Computed values

At the PBEsol level, the (010) surface of Cd2ZnTe3 [Cc] (6.7 Å film) shows an IP of 5.26 eV.
At the HSE06 level, the (11-20) surface of CoOsF6 [R-3] (5.2 Å film) shows an IP of 8.33 eV.
According to r²SCAN, the (100) surface of FrK2NbO4 [I-42m] (16.2 Å film) has an IP of 5.60 eV.
According to HSE06+D3, an isolated sheet of hafnium titanium selenide (Hf3TiSe8) [R-3m, no. 166] (1L) has an IP of 5.93 eV.
At the PBEsol+D3 level, the (100) surface of BeZn2Te3 [Imm2] (4.2 Å film) shows an IP of 5.48 eV.
At the vdW-DF level, a (001) film of In2HfO5 (about 11 Å thick (on the ordered crystal's own axes), with Ga for the outermost In) shows an IP of 7.00 eV.
At the HSE06+D3 level, an isolated sheet of AsP5 [Cm, no. 8] (1L) (remark: doubtful) shows an IP of 5.49 eV.
According to rev-vdW-DF2, the (010) surface of Ge6TeSe5 [Cm] (11.9 Å film) has an IP of 5.14 eV.
According to HLE17, the (100) surface plane of HgGeSe [Pmn2_1, no. 31] (d_slab = 7.8 Å) has an IP of 5.70 eV.
At the PBEsol level, the (010) surface plane of wolframite-type MgMoO4 (d_slab = 17.1 Å) shows an IP of 6.83 eV.
According to HSE06, the (010) surface of YWN3 [Pmc21] (11.8 Å film) has an IP of 5.62 eV.
According to SG4, the (010) surface of InAl2AsSb2 [Imm2] (12.9 Å film) has an IP of 4.75 eV.
According to r²SCAN, the (11-20) surface plane of CdZn4S2Se3 [R3m, no. 160] (d_slab = 6.0 Å) has an IP of 6.04 eV.
According to r2SCAN+D3(BJ), the (100) surface of Li3NbO4 [I4/mmm] (8.2 Å film) has an IP of 6.35 eV.
According to PBEsol, the (100) surface plane of Ba2Sr2P2O [I4/mmm, no. 139] (d_slab = 4.8 Å) has an IP of 2.33 eV.
At the PBEsol+D3(BJ) level, an isolated sheet of Bi2Sb4SeTe8 [C2/m, no. 12] (2L) shows an IP of 4.93 eV.